Calculated properties

1. adsorbate-free Mo(110), Si atom (in C2H6Si; bonded to 2 C, and to 3 Mo of the surface) of the adsorbed product of the step SiMe3* → SiMe2* + Me* (earlier: SiMe3(NMe2) dissociates at its bond to NMe2), adsorbate coverage of 0.89 per nm²: RPBE ΔSCF on r²SCAN+rVV10 geometries (remark: not checked against measurements; the product may have lower forms) core-level Si 2p3/2 binding-energy shift (relative to Si bonded to N and 3 C in gaseous SiMe3(NMe2), after adding the adsorbate-free surface's work function) -2.05 eV
2. atomic Br adsorbed on Si-terminated C54-TiSi2(111) precovered with 8.8 Br per nm², in-plane cell area 1.36 nm²: optB88-vdW//rev-vdW-DF2 (remark: the same calculation in rev-vdW-DF2 missed its lab check on clean surfaces; the surface itself rearranges; the layer has a lower arrangement that the search missed; the search may have missed a lower arrangement of the layer; may include a further rebuilding of the surface; the layer is metastable) adsorption energy ΔE_ads (exothermic negative) -2.66 eV, E_ads − E_ads(clean surface), positive if weaker 0.18 eV
3. rupture of the Si–O bond of Si(NH2)(OH)2-OSiH3 (a model cluster for silicon oxynitride) by a water molecule with the aid of H3PO4 in aqueous solution, microsolvated by 3 extra waters, 1 mol/L etchant, associative route: r²SCAN-D4/SMD//B3LYP-D4 (remark: this method missed its lab check; in ωB97M-V/SMD it lies below a neighboring minimum, so is no barrier from that side) G_rel of the 2nd TS (H transfer, 25 °C, reference: reactants at infinite separation) -12.7 kJ mol⁻¹, Gibbs energy ΔG of transition state 3 (hydrogen transfer step) with respect to infinitely separated reactants at 25 °C 3.7 kJ mol⁻¹
4. conversion of cyclo[CH(SiCl3)CHCHCHCH]* to cyclo[CH(SiCl2)CHCHCHCH]* + Cl* over Si-terminated t-MoSi2(112) (t = tetragonal): RPBE//rev-vdW-DF2 (remark: not checked against measurements; the surface itself rearranges) reaction energy for separately adsorbed reactants and products -0.55 eV
5. AlCl2⁺ formation via neutral loss of NSi2H6 from AlCl2(NSi2H6)⁺ in the gas phase: ωB97M-V//ωB97X-D3(BJ) (remark: not checked against measurements) E_diss at 0 K 3.12 eV
6. Si-terminated IrSi(011) slab (axes b < a < c) carrying adsorbed CH4: rev-vdW-DF2 ΔZPE of adsorption 0.02 eV, net QTAIM charge on the adsorbate -0.02 e, work function shift on adsorption at 1 adsorbate per 1.57 nm² -0.03 eV, largest harmonic frequency of the adsorbed species 3050 cm^-1
7. the gas-phase reaction InMe2(O2CH) → InMe2 + O2CH: r²SCAN-D4//PBE0-D3(BJ) (remark: not checked against measurements) bond dissociation enthalpy at 298 K 414.1 kJ mol⁻¹
8. gas-phase reaction In(dmae)3 → In(dmae)2 + dmae, dmae: 2-dimethylaminoethoxo: PBE0-D3(BJ) (remark: not checked against measurements) bond dissociation enthalpy at 298 K 312.8 kJ mol⁻¹, entropy change of the reaction at 298 K and 1 bar 225 J/(mol K)
9. amorphous InGaZnO4, Zn atom (neighbours O at 1.90, 2.02, 2.04 and 2.32 Å; H at 1.78 Å; nearest metal Zn at 2.93 Å; 1.78 Å from the defect) at an O vacancy holding two H (charge +1; as two H on metals; the missing O was bonded to 2 In, 1 Ga and 1 Zn; nearest metals Ga at 2.1 Å, In at 2.2 Å, Zn at 2.3 Å, In at 2.5 Å and Zn at 3.2 Å): r2SCAN (remark: a learned potential made the glass; the structure isn't a minimum in HSE06; this form is never the stable one in HSE06) integrated s spin density within the atom's PAW sphere -0.007 electrons, p-electron spin moment of the atom within its PAW sphere 0.009 electrons, d contribution to the atomic spin moment inside the PAW sphere 0.053 electrons
10. Hf(NH3)Cl2* → HfCl2* + NH3* on HfN(100): non-spin-polarized r²SCAN+rVV10//rev-vdW-DF2 in VASP (remark: the same calculation in rev-vdW-DF2 missed its lab check; these minima needn't be the lowest) forward E_b with the local minimum just ahead of the TS on the path as initial state 0.918 eV, E_a,rev from the local minimum directly following the TS 0.439 eV
11. amorphous HfO2 on amorphous Al2O3, Hf atom (bonded to 5 O at 1.95 to 2.26 Å; 2.1 Å from the defect's centre; 0.4 Å into the amorphous HfO2 from the interface) at an O vacancy (charge 0; 0.3 Å into the amorphous Al2O3 from the interface) in a stack: HSE06 (remark: one small model of the interface) net charge on Hf from ground-state IAO population analysis 1.40 e
12. Si(100)-(2×1), with one H on each dimer atom, surface Si atom (bonded to 3 Si, and to Zr of the adsorbate; 0.2 Å above the adsorbate-free surface's top heavy atom) beside the adsorbed product of the step Si-H* + Zr(NMe2)4 → Si-Zr(NMe2)3* + HNMe2, coverage 0.85 per nm²: r²SCAN on r²SCAN+rVV10 geometries (remark: the product may have lower forms) Q_Bader of Si (ground state) -0.22 e, q_Bader(Si) with the core hole (hole charge included) -1.36 e
13. single gas-phase pair of neutral Ar and As atoms, lowest potential curve found, separated-atom asymptote set to zero: scalar-relativistic PBE0 (remark: not checked against measurements) interatomic potential energy U(r) at r = 0.2 Å 11013.5 eV, interatomic potential energy U(r) at r = 0.25 Å 6742.2 eV, interatomic potential energy U(r) at r = 0.3 Å 4364.5 eV, interatomic potential energy U(r) at r = 0.35 Å 2981.3 eV, interatomic potential energy U(r) at r = 0.4 Å 2135.4 eV, interatomic potential energy U(r) at r = 0.45 Å 1575.0 eV
14. gaseous Se(NEtMe)(OH)⁻, doublet, anion of: (ethylmethylamido)(hydroxo)selenium: ωB97X-D3(BJ) q_Hirshfeld(Se) -0.17 e, sum of Hirshfeld atomic charges over the ethylmethylamido ligand -0.41 e, Hirshfeld charge on the hydroxyl group -0.43 e, Hirshfeld spin density on Se 0.54, NEtMe spin population (Hirshfeld) 0.24, Hirshfeld spin population on the hydroxo ligand 0.21
15. freestanding (100)-oriented tetragonal HfO2 (P42/nmc) thin film with a thickness of 3 cation layers, 3.6 x 3.6 x 5.2 Å reference cell for hkl, uncovered surfaces: r²SCAN+rVV10 (remark: not checked against measurements; the film left that phase as it relaxed, and what it became depends on the search) slab energy in excess of the bulk crystal divided by the total area of both surfaces 1.790 J/m2, excess energy over the monoclinic bulk crystal (space group P21/c) 1497.5 meV per cation, magnitude of the vacuum-level step across the film 0.00 eV
16. cubic BAs (F-43m), interstitial W: DD-RSH-CAM (remark: a lower state may be missing; spin-orbit coupling matters here, and is left out; less sure for a partly filled d or f shell; a charge may not be stable; this method missed its lab check) ε(2+/+) − E_v 0.10 eV, E_c − ε(2+/+) 1.69 eV
17. a-Al2O3 slab with 7.2 surface OH per nm², WF6 adsorbed, A = 1.11 nm² per cell: r²SCAN+rVV10 (remark: not checked against measurements; includes a surface proton's move; one patch of a glass that a learned potential made; the slab has a lower form) molecular adsorption energy (negative if bound) -1.97 eV
18. antiperovskite La3AlC, r2SCAN-relaxed structure: PBEsol + Boltzmann transport with a constant mean free path (remark: not checked against measurements) transverse orbital magnetoresistance ratio averaged over three axes for field times mean free path of 100 T nm 3.5 %, transverse orbital magnetoresistance ratio averaged over three axes for field times mean free path of 1000 T nm 71 %, orbital contribution to the longitudinal magnetoresistance at Bλ = 100 T nm, averaged over x, y and z 1.6 %, orbital contribution to the longitudinal magnetoresistance at Bλ = 1000 T nm, averaged over x, y and z 18 %
19. OH-terminated α-cristobalite SiO2(101), 4.9 single SiOH/nm², reaction O-Hf(NEt2)3* + H2S → O-Hf(NEt2)2(SH)* + HNEt2 (co-reactant's ligand exchange; following O-H* + Hf(NEt2)4 → O-Hf(NEt2)3* + HNEt2; the grafted Hf is bonded to one O and one OH of the surface), A = 1.63 nm² per surface cell: r²SCAN+rVV10 Bader charge of the reacting Hf atom at the transition state 2.53 e, Bader charge of the reacting N atom at the transition state -1.20 e, Bader charge of the reacting S atom at the transition state -0.46 e, Bader charge of the reacting H atom at the transition state 0.35 e
20. lone bismuth adatom on monolayer MoS2: HSE06+D3(BJ)//r²SCAN+rVV10 (remark: the same calculation in r2SCAN+rVV10 missed its lab check on metal adatoms) energy of adsorption from the free atom (negative for stable adsorption) -0.560 eV
21. adsorbate-free Ir(111), C atom (bonded to H, 2 C and Ru, and to Ir of the surface) of intact adsorbed Ru(EtCp)2, adsorbate coverage of 0.98 per nm²: RPBE ΔSCF on r²SCAN+rVV10 geometries (remark: its lab check passed, but had no case like this; partly dissociated, with a bond stretched by over 18%; at best metastable, as a reacted form is lower) C 1s binding energy (referenced to the Fermi level, calibrated to one measured line) 285.08 eV
22. gas-phase dissociation SiEt(NMe2)2 → Si(NMe2)2 + C2H5: ωB97M-V//ωB97X-D3(BJ) (remark: not checked against measurements) energy required to break the bond at T = 0 K 1.48 eV
23. Al (Fm-3m), decohesion at a (111) layer of titanium atoms substituting for aluminum, Ti coverage 3.63 atoms nm⁻² or 1 per 4 primitive 1×1 cells, no net cell charge, cleavage through a 2.30 Å interlayer gap, Ti on the relaxed free surface after separation: r2SCAN WF (of the face with Ti) 4.14 eV
24. the aqueous conversion of [Co(C3H2O4)(OH)(H2O)3]⁻ (octahedral, quartet, ligand bound by 2 carboxyl O) to [Co(C3H2O4)(OH)(H2O)2]⁻ (trigonal bipyramidal, quartet, ligand bound by 2 carboxyl O), balanced by liquid water; ligand, in any protonation state: malonate: LC-ωPBE-D3(BJ)/SMD//B3LYP-D4 with no outer waters (remark: not checked against measurements) standard Gibbs free energy change at 25 °C -17.5 kJ mol⁻¹
25. gaseous Te(tBu)F, name: (tert-butyl)fluorotellurium: ωB97M-V without VV10//ωB97X-D3(BJ) permanent dipole moment 2.85 D
26. zinc-blende GaAs (F-43m), interstitial C: DD-RSH-CAM nearest-neighbor C-As distance (charge state +1) 1.90 Å, nearest-neighbor C-As distance (charge state 0) 1.83 Å, nearest-neighbor C-As distance (charge state -1) 1.87 Å
27. AlH2Cl/IrAl(110) with mixed Al/Ir termination: detailed balance with unit sticking on r²SCAN+rVV10//rev-vdW-DF2 (remark: the same calculation in rev-vdW-DF2 missed its lab check on binding energies; a bond is so stretched that an adsorbate may be little more than its pieces) common logarithm of the desorption rate coefficient k_des in s⁻¹ at 200 °C -27.5, common logarithm of the desorption rate coefficient k_des in s⁻¹ at 300 °C -19.9, common logarithm of the desorption rate coefficient k_des in s⁻¹ at 400 °C -14.5
28. gas-phase ion-pair formation e⁻ + SnH2(py) → SnH(py)⁺ + H⁻ + e⁻, py: pyridine: r²SCAN-D4//ωB97X-D3(BJ) (remark: not checked against measurements) thermodynamic energy threshold E_thr at 0 K 7.75 eV
29. adsorbate-free Ru(0001), N atom (bonded to 2 C, and to Ru of the surface) of intact adsorbed pyridine, adsorbate coverage of 0.99 per nm²: PBEsol ΔSCF on r²SCAN+rVV10 geometries (remark: its lab check passed, but had no case like this) N 1s binding energy (referenced to the Fermi level, calibrated to one measured line) 398.25 eV
30. L12 YPd3 (Pm-3m), r2SCAN-relaxed structure: LAK ρ₀λ figure of merit in the constant-mean-free-path approximation 16.7 ×10⁻¹⁶ Ω m²
31. amorphous SiN:H network in which H makes up 20% of the atoms (Si44N62H26 cell), one Ne atom, energetically preferred site in one glass model, centered 2.27 Å from the nearest atom of the unperturbed network, closest approach Ne–H at 2.31 Å, guest at rest: r²SCAN+rVV10 (remark: the glass is a bond-switching model) highest harmonic vibrational wavenumber of the guest in the rigid glass 150 cm^-1, harmonic wavenumber ν̃ of the 2nd highest guest mode in a rigid glass matrix 90 cm^-1, 3rd highest harmonic eigenfrequency of the guest with the glass immobilised 60 cm^-1
32. amorphous SiO2 with one OH group per six Si atoms (Si36O75H6 model), reaction Si-OH + H2O → Si-OH + H2O of one molecule with one Si-OH bond, one site selected for low TS energy, d(Si–O) = 1.61 Å, ∠Si–O–H = 120°, attacked Si with 4 O neighbors, leaving O with 1 H and 1 Si: rev-vdW-DF2 on r²SCAN+rVV10 geometries (remark: barely checked against measurements; the glass is a bond-switching model; probably about 0.2 eV too low, to judge by coupled cluster on molecules) energy of the transition state with respect to the separated reactants (free molecule and glass) 0.62 eV, barrier height from the molecule's lowest-energy configuration adjacent to the bond 1.45 eV